Calculated properties

When Nb2CoO6 (P42/mnm) is calculated with DFT (PBE), the net magnetic moment is 0.3 μB per atom.
We ran r2SCAN meta-GGA on MnNaAsO4 (Pnma) and found that its net magnetic moment is 0.0 μB per atom.
When Sr2GeCrO6 (P-3m1) is calculated with DFT (PBEsol), the net magnetic moment is 0.2 μB per atom.
When Bi3Ni2O7 (Cmc21) is calculated with PBE+U, the net magnetic moment is 0.0 μB per atom.
When GaInMn6C2 (P4/mmm) is calculated with DFT (PBE), the net magnetic moment is 1.0 μB per atom.
When NiFe5O8 (R-3m) (+0.75% (10-10) biaxial strain) is calculated with DFT (PBE) (remark: not the ground state; doubtful), the net magnetic moment is 0.7 μB per atom.
We ran DFT (PBE) on CdMnTi2O6 (R3) and found that its net magnetic moment is 0.5 μB per atom.
We ran PBE+U on Ir6Gd6As17 (I-43m) and found that its net magnetic moment is 0.0 μB per atom.
When WNiSrBaO6 (F-43m) (+0.8% [001] uniaxial strain) is calculated with r2SCAN meta-GGA, the net magnetic moment is 0.2 μB per atom.
When ZnCoFeSi (F-43m) (pressurized to 9 GPa) is calculated with BLYP, the net magnetic moment is 0.8 μB per atom.
Experimentally, MnCr2O4 (Fd-3m) has a saturation moment per atom of 0.171 μB (spinel). We ran DFT (PBE) on MnCr2O4 (Fd-3m) and found that its net magnetic moment is 0.1 μB per atom.
When MnO (P42/mmc) is calculated with PBE+U (remark: not the ground state), the net magnetic moment is 2.5 μB per atom.